BaCu2Si (barium copper silicide) in No. 194 by HSE12s => theoretical band gap 0.00 eV
AlIn2Se3 (aluminum indium selenide) in No. 1, freestanding sheet, 2 layers by TM => theoretical band gap 1.79 eV